At the HSE06 level, Nb substituting for Zr in Zr2PtGa2 [P4/mbm] (1 in 12) shows a density of states N(E) averaged over approximately EF ± 0.4 eV of 0.265 states/eV per atom. At the LDA level, HfVZrCrN₄ [Pmm2] shows a magnetic moment per atom of 0.4 μB per atom.